DFT results

Compound & Symmetry & System & Method & Remark & Result \\
\hline
WTi$_3$O$_8$ & Immm & (001) slab, film 10.0 angstroms in thickness & HSE06 & - & electronic DOS in a window of about ±0.2 eV centered on the Fermi energy 0.079 states/eV per atom; spin polarization near the Fermi level 97.00 %; highest spin moment of any atom 1.077 μB \\
Mg$_4$Pt$_2$GaGe & - & (11-20)-oriented film, thickness t ≈ 11 Å (ordered-cell indices) & r2SCAN & doubtful & electronic DOS in a window of about ±0.2 eV centered on the Fermi energy 0.371 states/eV per atom \\